{"formula": "LiFeC2O6", "sg": "R32", "xc": "DFT (PBE)", "magnetic moment [μB per atom]": 0.50}
{"formula": "ordered ReS1.5Se0.5", "sg": "P3m1", "case": "on the lattice of W2S3Se", "xc": "rev-vdW-DF2", "magnetic moment [μB per atom]": 0.04}
{"formula": "CoPtAgAl", "sg": "P4mm", "xc": "WC", "magnetic moment [μB per atom]": 0.30}
{"formula": "VPtTe4", "sg": "P2/m", "case": "+1.5% uniaxial strain along [001]", "xc": "DFT-LDA", "magnetic moment [μB per atom]": 0.26}
{"formula": "vanadium(IV) sulfide", "sg": "P6_3mc", "case": "on the lattice of SnS2", "xc": "HSE06 hybrid DFT", "magnetic moment [μB per atom]": 0.33}
{"formula": "Nb3V2N5", "sg": "I4/mmm", "case": "-0.5% biaxial strain in the (001) plane", "xc": "DFT (PBEsol)", "magnetic moment [μB per atom]": 0.15}
{"formula": "PtFe3SiS2", "sg": "R-3m", "case": "on the lattice of PtCo3SiS2", "xc": "DFT (PBEsol)", "magnetic moment [μB per atom]": 0.77}
{"formula": "LuFeCrO4", "sg": "R3m", "case": "+3.6% uniaxial strain along [0001], other dimensions held", "xc": "DFT (PBE)", "magnetic moment [μB per atom]": 1.07}
{"formula": "CsCl-type CoSi", "sg": "Pm-3m", "xc": "revPBE", "magnetic moment [μB per atom]": 0.27}
{"formula": "NiMn", "sg": "R-3m", "xc": "AM05", "magnetic moment [μB per atom]": 0.24}
{"formula": "Eu3In2O5F2", "sg": "I4/mmm", "case": "on the lattice of Ba3In2O5F2", "xc": "HSE03", "magnetic moment [μB per atom]": 1.74}
{"formula": "LiNiP2O7", "sg": "C2", "xc": "DFT (PBEsol)", "magnetic moment [μB per atom]": 0.09}
{"formula": "Ba4Ni6WO16", "sg": "I-4m2", "xc": "r2SCAN meta-GGA", "magnetic moment [μB per atom]": 0.22}
{"formula": "Ba2VTeO6", "sg": "R-3m", "xc": "r2SCAN meta-GGA", "magnetic moment [μB per atom]": 0.00}
{"formula": "Ca2NiWO6", "sg": "I4/m", "case": "on the lattice of Sr2NiWO6", "xc": "DFT (PBE)", "magnetic moment [μB per atom]": 0.20}
{"formula": "fcc Fe", "sg": "Fm-3m", "xc": "DFT (PBEsol)", "magnetic moment [μB per atom]": 0.93, "experiment": "Fe (fcc, Fm-3m): saturation moment per atom 2.5 μB (film, metastable fcc, epitaxial, high-spin, lattice constant 3.65 A)"}